Calculated properties

## amorphous InGaZnO4 with 6.9 OH per nm², reaction C3H9OSi* + H* → C3H10OSi at a full inhibitor layer of (dimethylamino)trimethylsilane (bound by SiMe3(NMe2) + H* → SiC3H9* + C2H7N; 3.4 per nm²), 1.16 nm² cell
transition-state theory on HSE06-D3(BJ)//r²SCAN+rVV10 results
remark: r2SCAN+rVV10 missed its lab check on layers' densities and losses; one patch of a glass that a learned potential made; the loss may only thin the layer; the saddle may be that of another motion; the slab has a lower form
log10 of the net turnover frequency in s⁻¹ at 150 °C, neglecting competing reactions: -14.2
log10 of the net turnover frequency in s⁻¹ at 250 °C, neglecting competing reactions: -8.0
log10 of the net turnover frequency in s⁻¹ at 350 °C, neglecting competing reactions: -3.7
log10 of the net turnover frequency in s⁻¹ at 450 °C, neglecting competing reactions: -0.7

## β-Si3N4, Sn-on-Si substitution (Sn_Si), charge -1, spin 1/2, about Cs symmetry, nucleus: Si with 4 N at 1.67 to 1.76 Å, 3.02 Å from the atom with the most spin, mean of 2 alike
DD-PBE0 on HSE06 geometries results
remark: this charge is never the stable one
local spin population from Voronoi analysis: 0.006 electrons

## diamond cubic Si, substitutional S paired with a C interstitial defect (S_Si–C_i), net spin 1 μB at charge +1 and 0 μB at charge 0
HSE06 results
remark: the same atoms are lower as another defect
configuration-coordinate difference ΔQ between the q = +1 and q = 0 equilibrium geometries: 0.96 amu^½ Å
ΔR_max between charge states +1 and 0: 0.07 Å

## AlN in P63mc, wurtzite structure, in compression along [2-1-10], other stresses relaxed
r2SCAN results
remark: past the first instability in r2SCAN
Al-N bond length (most elongated or least shortened bond) under a compressive strain of 28%: 1.820 Å
Al-N bond length (most elongated or least shortened bond) under a compressive strain of 29%: 1.821 Å
Al-N bond length (most elongated or least shortened bond) under a compressive strain of 29.5%: 1.827 Å
Al-N bond length (most elongated or least shortened bond) under a compressive strain of 30%: 1.833 Å